First-principles data

crystal & system & functional & remark & molecular adsorption energy (negative if bound) [eV] \\
\hline
bare (0001) face of ruthenium & HfCl4 adsorbed on a full inhibitor layer of 1,3-dimethylimidazol-2-ylidene (bound by IMe → C5H7N2* + ½ H2; 3.8 per nm²), less one molecule per cell,, 1.57 nm² cell & optB88-vdW//r2SCAN+rVV10 & not checked against measurements & -0.96 \\
amorphous Si3N4 with 4.3×10¹⁴ cm⁻² NH2 and 4.3×10¹⁴ cm⁻² NH & (cyclopentadienyl)trimethoxohafnium adsorbed, 1.16 nm² cell & HSE06-D3(BJ)//r2SCAN+rVV10 & not checked against measurements; one patch of a glass that a learned potential made; the slab has a lower form & -1.36 \\